Tl2YSb4O12Cl (Cm)
functional: r2SCAN+rVV10
net magnetic moment: 0.00 μB/atom

NbGaGe (Fdd2)
functional: r2SCAN+rVV10
density: 8.07 g/cm³
energy above competing phases: 29 meV/atom
cohesive energy: 4.99 eV/atom
states at Fermi level: 0.30 per eV per atom

Be2GaSi2N5 (P21)
functional: r2SCAN
shear modulus: 165 GPa
Young's modulus: 398 GPa

AlOI (Pca21)
functional: HSE06+D3
theoretical least direct gap: 2.91 eV
theoretical band gap with spin-orbit coupling: 2.69 eV
density: 4.30 g/cm³
energy above competing phases: 91 meV/atom

Ti6PdZn (Pm-3), neutral Ti vacancy
functional: r2SCAN+rVV10
change of the net moment by a vacancy: 2.26 μB

KNaBaCu4O8 (Fmm2)
functional: r2SCAN+U
net magnetic moment: 0.00 μB/atom

PbO2 (Pbca)
functional: r2SCAN
bulk modulus: 143 GPa
lab value: PbO2 (P42/mnm): bulk modulus 170 GPa

MgAl8V3O16 (P1)
functional: r2SCAN+U
net magnetic moment: 0.00 μB/atom

Zr5Al3C (P63/mcm), (10-10) surface
functional: r2SCAN
remark: on (10−10), with the saddle 0.64 eV below the gas
barrier to splitting gaseous H2O in r2SCAN: 0.00 eV

Sc2CI2 (P-3m1), (0001) slab
functional: r2SCAN+D4
surface energy: 0.12 J/m2

CuTi12N10 (P2/m)
functional: r2SCAN
volume: 10.3 Å³/atom

LaTiS3 (Pnma)
functional: r2SCAN
density: 4.62 g/cm³
energy above competing phases: 15 meV/atom
cohesive energy: 5.56 eV/atom